DFT (r2SCAN) gives CaRuIrSi2 (I-4m2) a field gradient Vzz (Ru) of 4.58 ×10²¹ V/m².

DFT (r2SCAN) gives tetragonal NiIr2Zn5 (No. 139) a field gradient Vzz (Ir) of 8.36 ×10²¹ V/m² and a field gradient's asymmetry (Ir) of 0.02.

DFT (r2SCAN) predicts that tetragonal NbRu2Ir (No. 123) has a field gradient Vzz (Ru) of 1.12 ×10²¹ V/m² and a field gradient's asymmetry (Ru) of 0.93.

r2SCAN+rVV10 predicts that rhombohedral BiAuTe2 (No. 166) has a field gradient Vzz (Au) of -39.1 ×10²¹ V/m² and a field gradient's asymmetry (Au) of 0.00.